Gold substituting for silver in AgTaCl6 (silver tantalum chloride) (space group R-3) (1 out of 4) was studied in N12, where its calculated max. energy gap near E_F equals 1.432 eV and its calculated energy of the lowest unoccupied state relative to the highest occupied state equals 1.432 eV.